Simulation summary

1. W2Mo2Se3Te5 (space group No. 6), As-on-Te substitution (As(Te)) (site 3 of 5), 1-in-10 replacement: PBE average DOS within approximately ±0.4 eV of the Fermi level 0.326 states/eV per atom
2. rhombohedral lanthanum oxyfluoride (space group No. 166), (0001) surface plane, d_slab = 13.4 Å: HSE06@PBE conduction band minimum below the vacuum level 0.80 eV